Calculated properties

Formula  Symmetry  System  Functional  Remark  Result
VNb₄TaN₆  R3  -  HSEsol  -  density of states N(E) averaged over approximately E_F ± 0.4 eV 0.145 states/eV per atom
Mg2AuIn  P4/mmm  -  DFT-PBEsol  -  density of states N(E) averaged over approximately E_F ± 0.4 eV 0.349 states/eV per atom
rock-salt NbC  Fm-3m  -  DFT-HSE06  -  density of states N(E) averaged over approximately E_F ± 0.4 eV 0.282 states/eV per atom
BaSi (barium monosilicide)  Pnma  -  DFT (LDA)  -  density of states N(E) averaged over approximately E_F ± 0.4 eV 0.471 states/eV per atom
Ti6PtAu  Pm-3  neutral Ti vacancy, 32-atom cell  MS0  -  density of states N(E) averaged over approximately E_F ± 0.4 eV 1.117 states/eV per atom
6H-FeBaO₃  P6₃/mmc  Re_Fe center (site 1 of 2), 1/6 substitution  DFT-HSE06  -  density of states N(E) averaged over approximately E_F ± 0.4 eV 0.032 states/eV per atom; near-E_F spin polarization 95.68 %; net spin magnetisation per cell 23 μB; maximum local spin moment 3.999 μB
Rh2CuGe  Fm-3m  Ir substituting for Rh, 1 in 16  DFT-HSE06  -  density of states N(E) averaged over approximately E_F ± 0.4 eV 0.266 states/eV per atom
Al₄YSr  F-43m  V_Al⁰ center, 24-atom supercell  HISS  -  density of states N(E) averaged over approximately E_F ± 0.4 eV 0.430 states/eV per atom
Pt₇Nb  Fmmm  -  DFT-PBEsol  -  density of states N(E) averaged over approximately E_F ± 0.4 eV 0.901 states/eV per atom
W₃VCN₃  P3m1  Vac_C⁰ center, 32-atom supercell  DFT-HSE06  -  density of states N(E) averaged over approximately E_F ± 0.4 eV 0.343 states/eV per atom
CaTi3Bi4  Fmmm  Zr substituting for Ca, 1 in 4  DFT-r2SCAN  -  density of states N(E) averaged over approximately E_F ± 0.4 eV 0.481 states/eV per atom
Mo₂TaN₃  P-31m  -  DFT-r2SCAN  -  density of states N(E) averaged over approximately E_F ± 0.4 eV 0.405 states/eV per atom
Ru₅V₃  Pbam  Hf_V center (8-fold site), 1/12 substitution  HISS  -  density of states N(E) averaged over approximately E_F ± 0.4 eV 0.296 states/eV per atom
AgCa₂Si₃  Fmmm  As_Si center (site 2 of 2), 1/12 substitution  r2SCAN-L  -  density of states N(E) averaged over approximately E_F ± 0.4 eV 0.247 states/eV per atom
Al₃Pd₃PtGe  R3  Cu_Pd center, 1/12 substitution  HISS  -  density of states N(E) averaged over approximately E_F ± 0.4 eV 0.230 states/eV per atom
Cu₃Cd₂Si  P6₃/mmc  -  DFT-r2SCAN  doubtful  density of states N(E) averaged over approximately E_F ± 0.4 eV 0.211 states/eV per atom
Bi₂In₂Cu  C2/c  Mg_In center, 1/12 substitution  DFT-r2SCAN  -  density of states N(E) averaged over approximately E_F ± 0.4 eV 0.385 states/eV per atom
In₈P₇As  Pmmm  V_P⁰ center (site 3 of 4), 32-atom supercell  DFT-r2SCAN  -  density of states N(E) averaged over approximately E_F ± 0.4 eV 0.323 states/eV per atom
Cr₂Ti  Fd-3m  Sb_Ti center, 1/8 substitution  BLYP  -  density of states N(E) averaged over approximately E_F ± 0.4 eV 0.817 states/eV per atom
Sc5PdGa4  P4/mmm  neutral Ga vacancy (8-fold site), 40-atom cell  r2SCAN+D3(BJ)-ATM  -  density of states N(E) averaged over approximately E_F ± 0.4 eV 0.526 states/eV per atom
1T-silicon ditelluride  -  Nb_Si center, 1/18 substitution  rVV10  doubtful  density of states N(E) averaged over approximately E_F ± 0.4 eV 0.530 states/eV per atom
Sn₄PdNi₂  C2/m  -  DFT-PBEsol  -  density of states N(E) averaged over approximately E_F ± 0.4 eV 0.364 states/eV per atom
MgY6Ru5  C2/m  -  HSE12s  -  density of states N(E) averaged over approximately E_F ± 0.4 eV 0.461 states/eV per atom
CuCo₄WNb₂  Pmmm  -  DFT-r2SCAN  -  density of states N(E) averaged over approximately E_F ± 0.4 eV 0.821 states/eV per atom
Ni₅Pt₃GeSi₃  Pm  -  rev-vdW-DF2  -  density of states N(E) averaged over approximately E_F ± 0.4 eV 0.244 states/eV per atom
Pt₈V  I4/mmm  Ti_Pt center (next to 10 Pt and 2 V), 1/24 substitution  DFT-r2SCAN  -  density of states N(E) averaged over approximately E_F ± 0.4 eV 0.839 states/eV per atom; near-E_F spin polarization 9.27 %; net spin magnetisation per cell 1.834 μB; maximum local spin moment 1.154 μB
AlGaCo₂Fe₂Mn₂  P-4m2  V_Co⁰ center, 32-atom supercell  DFT-r2SCAN  doubtful: it relaxed to a cell whose proportions differ from the given one's by over 8%  density of states N(E) averaged over approximately E_F ± 0.4 eV 0.783 states/eV per atom; near-E_F spin polarization -39.41 %; net spin magnetisation per cell 52.95 μB; maximum local spin moment 3.425 μB
PdRh₅Se₈  I-4m2  V_Rh⁰ center (4-fold site), 28-atom supercell  DFT-r2SCAN  -  density of states N(E) averaged over approximately E_F ± 0.4 eV 0.553 states/eV per atom
Ta₄Hf₃C₇  P-1  W_Hf center (site 2 of 2), 1/6 substitution  DFT-PBEsol  -  density of states N(E) averaged over approximately E_F ± 0.4 eV 0.289 states/eV per atom
ZnLa₃O  Imma  Cᵢ⁰ center, 30-atom supercell  DFT-PBEsol  doubtful: the cell, or its vacuum, may be too small for this result  density of states N(E) averaged over approximately E_F ± 0.4 eV 0.741 states/eV per atom
Al₇Ni₅Ca  Imm2  Al_Ni⁰ center (next to 6 Al and 4 Ni), 26-atom supercell  DFT-PBEsol  -  density of states N(E) averaged over approximately E_F ± 0.4 eV 0.407 states/eV per atom
WTiN₂  P3m1  -  r2SCAN+SOC  -  density of states N(E) averaged over approximately E_F ± 0.4 eV 0.564 states/eV per atom